Computed values

PBEsol run on orthorhombic Ru-Pt-Co-Cu compound Ru₂Pt₄CoCu (C222) (remark: without LO-TO splitting) finished: highest-frequency Γ mode without LO–TO splitting = 241 1/cm
LDA run on NaCl-type cadmium telluride, +0.8% uniaxial strain along [001] finished: density of states N(E) averaged over approximately EF ± 0.2 eV = 0.508 states/eV per atom, average vF = 5.685 10⁵ m/s